Simulation summary

compound & symmetry & functional & remark & result \\
\hline
strontium calcium silicide Sr$_5$Ca$_3$Si$_4$ & Pm & r2SCAN meta-GGA & - & highest polar longitudinal frequency 271 cm-1 \\
RbFeS2 & Immm & r²SCAN+rVV10 & has imaginary modes; without LO-TO splitting & highest zone-center phonon 398 cm⁻¹ \\
rubidium erbium zinc telluride RbErZnTe$_3$ & Cmcm & r²SCAN+rVV10 & - & highest phonon frequency 198 cm-1; highest longitudinal phonon frequency at gamma 198 cm-1; mean phonon frequency 99 cm-1; Debye temperature of the mean phonon frequency 189 K; widest phonon gap 0 cm-1; zero point energy 18.3 meV/atom \\
Ba$_2$MgSbAs & Cmc2$_1$ & HSE06 + SOC & - & undoped Seebeck coefficient with scattering by density of states (600 K) -620 μV/K; undoped Seebeck coefficient with scattering by density of states (900 K) -493 μV/K \\